First-principles data

SevenNet-l3i5 (machine-learned potential) predicts that the (001) surface of rock-salt BaO (Fm-3m) (11.0 Å film) has a surface energy of 0.30 J/m2. LDA gives the (100) facet of orthorhombic NiGe (Pnma, no. 62) (film thickness 10.6 Å) (remark: doubtful: it includes the strain energy of another functional's geometry) a surface energy of 2.23 J/m2.